Simulation summary

Formula, System, Functional, Remark, Result
α-cristobalite SiO2(101) with 4.9 single silanols per nm², "band of the Hf-Cl stretch of Cl bonded to Hf (the higher in wavenumber of 2 such; one mode per cell) at the reacting site after the step Ta-O-H* + HfCl4 → Ta-O-HfCl3* + HCl (earlier: TaCl5 binds at O-H and loses Cl as HCl, then H2O replaces the grafted group's Cl with OH, releasing HCl (four times)), 1.6 nm² cell", rev-vdW-DF2, the product may have lower forms, mean length of the stretching bonds 2.324 Å
"Ga_Si close to the interface of the a-SiO2/a-InGaZnO4 heterostructure, model no. 2", "site in the amorphous SiO2 film, 0.6 Å off interface 1, CN = 4 (O)", HISS, one site in one model; the same calculation in HSE06 missed its lab check, transition level above valence band of amorphous InGaZnO4 (0/-1) 1.37 eV
bare In0.5Ga0.5As(110), "etch step *AsH2 + *AsH → *As + AsH3(g) (AsH3 forming from AsH2 and a neighbouring AsH; once the site has reacted with 3 HCl), 1.46 nm² cell", HSE06-D3(BJ)//r2SCAN+rVV10, not checked against measurements; includes a rearrangement after desorption; other bonds change too; the alloy is an ordered stand-in; the product's form varies between like surfaces, desorption energy of the gaseous product 0.00 eV
a free-standing (001) film of 6 cation layers cut from monoclinic (P21/c) ZrO2, "2×1 cell, bare, doped with 1 Ca for Zr and 1 O vacancy per 54 Å² cell, dopants in the second cation layer", PBEsol on r2SCAN+rVV10 geometries, not checked against measurements; includes a move of the O vacancy to the surface, solution energy (taking up rock-salt CaO and giving off monoclinic ZrO2) 0.327 eV per Ca; change on doping in the vacuum-level step (face near the dopants minus far face) -1.07 eV